First-principles data

1. α-cristobalite SiO<sub>2</sub>(101) surface with 4.9 single silanols/nm², etch step (*O)2ZrF2 + HF(g) + H2O(g) → (*O)ZrF3···*OH + H2O(g) (HF adding across the Zr-O back bond, with H2O as the proton's relay; once the site has reacted with 1 HF; Zr in place of the reacting Si atom; the site also has a dative bond to *OH), in-plane cell area of 1.63 nm²: rev-vdW-DF2//r2SCAN+rVV10 (remark: r2SCAN+rVV10 missed its lab check on barriers; a lower adsorbed state, with the proton already passed, may exist) activation energy from the adsorbed state 0.16 eV, overall energy barrier (largest increase from any state to a subsequent one, including desorption) 0.97 eV